{"formula": "bare Ru(0001)", "case": "surface Ru atom (bonded to 9 Ru, and to N of the adsorbate; level with the adsorbate-free surface's top heavy atom; one of 2 alike) beside the adsorbed product of the step Ta(NMe2)5 → Ta(NMe2)4* + NMe2*, coverage 0.99 per nm²", "xc": "RPBE ΔSCF on r²SCAN+rVV10 geometries", "remark": "its lab check passed, but had no case like this; the product may have lower forms", "BE(Ru 3d5/2) relative to the Fermi edge with single-line experimental calibration [eV]": 279.82, "XPS chemical shift of Ru 3d5/2 from the substrate component [eV]": -0.17}
{"formula": "bare RuAl(110)", "case": "surface Ru atom (bonded to 6 Al and 4 Ru, and to 2 C of the adsorbate; 0.2 Å above the adsorbate-free surface's top heavy atom; one of 2 alike) beside reacted Cr(CO)6 (split into C5CrO5 (on Al and Ru) and CO (on Al and Ru)), coverage 1.00 per nm²", "xc": "PBEsol ΔSCF on r²SCAN+rVV10 geometries", "remark": "its lab check passed, but had no case like this; its calibration, in a metal, may not carry over; other products may be lower", "BE(Ru 3d5/2) relative to the Fermi edge with single-line experimental calibration [eV]": 279.16}